- wurtzite gallium nitride, phosphorus diffusing interstitially, path: the lowest for long-range travel within one plane, charge +3: PBEsol (remark: not checked against measurements) migration barrier 1.07 eV, migration volume (positive if pressure raises the barrier) 2.1 Å³, slope of the migration barrier with tensile biaxial strain in the (001) plane -249 meV/%, slope of the migration barrier with tensile strain under uniaxial stress along [100] (minimum over orientations) -149 meV/%, slope of the migration barrier with tensile strain under uniaxial stress along [100] (maximum over orientations) -43 meV/%
- amorphous SiO2 surface bearing 4.1 OH groups per nm², reaction O-H* + HfCp(NMe2)3 → O-Hf(C5H5)(NMe2)2* + HNMe2 (HfCp(NMe2)3 = (cyclopentadienyl)tris(dimethylamido)hafnium), 1.45 nm² cell: ωB97M-V//r2SCAN+rVV10 (remark: r2SCAN+rVV10 missed its lab check on barriers; one patch of a glass that a learned potential made; the slab has a lower form) transition-state energy (relative to the separated reactants) -1.71 eV, largest barrier from a minimum on the path itself 0.14 eV
- Si(111) capped by a monolayer of F, one on each topmost Si, etch step (*Si)2SiF2 + F(g) → (*Si)SiF3 + *Si• (F• breaking the Si-Si back bond; once the site has reacted with 1 F2), 1.15 nm² cell: RPBE//r2SCAN+rVV10 (remark: not checked against measurements; an adsorbed atom starts beneath the surface; the path was followed in a higher electronic state) reaction energy (from the separated reactants to the product) -3.97 eV
- α-AlF3 in R-3c, Sn on Al's site: r²SCAN distance from the Sn atom to its nearest neighbour, F (charge +1) 1.96 Å, displacement of the Sn atom from the lattice site (charge +1) 0.00 Å, distance from the Sn atom to its nearest neighbour, F (charge 0) 2.09 Å, displacement of the Sn atom from the lattice site (charge 0) 0.02 Å, distance from the Sn atom to its nearest neighbour, F (charge -1) 2.22 Å, displacement of the Sn atom from the lattice site (charge -1) 0.37 Å
- Mo (bcc) grain boundary (Σ3, twist, (110) plane) with Sn solute, one solute atom per 0.84 nm²: r²SCAN (remark: only its sign was checked against measurements) Rice-Wang change in the work of separation per solute atom (negative if embrittling) (solute at its most stable site on either fracture surface) -2.23 eV, change in the work of separation per area (solute at its most stable site on either fracture surface) -0.42 J/m²
- F–H bond cleavage in adsorbed HF, leaving F* and H*, on Al3Ta(110) with Al termination: r2SCAN+rVV10//rev-vdW-DF2 (remark: the same calculation in rev-vdW-DF2 missed its lab check) activation barrier from the adsorbed reactant 0.08 eV, energy of the transition state relative to the gas-phase reactant -0.23 eV
- monoclinic IGZO in P2/m, No. 10, tin–fluorine complex (Sn_Ga–F_i), Ga and Zn ordered in rows, charge +1, spin 1/2, about Cs symmetry, nucleus: Ga with 5 O at 1.90 to 2.01 Å, 2.01 Å from the atom with the most spin: HSE06 (remark: the isotropic part lacks core polarization) principal ⁶⁹Ga hyperfine value (smallest in size) -115 MHz, principal ⁶⁹Ga hyperfine value (middle in size) -118 MHz, principal ⁶⁹Ga hyperfine value (largest in size) -125 MHz
- clean GaN:Al (10-10) (one Al on the closest like outermost-layer site not bonded to the site of interest), reaction NH3(g) → NH2* + H* (dissociative adsorption; NH2 goes to the Ga atom and H to the N atom) at two bonded surface atoms (bare Ga and bare N), 1.32 nm² cell: HSE06-D3(BJ)//r2SCAN+rVV10 (remark: not checked against measurements) reaction energy (from the separated reactants to the product) -2.15 eV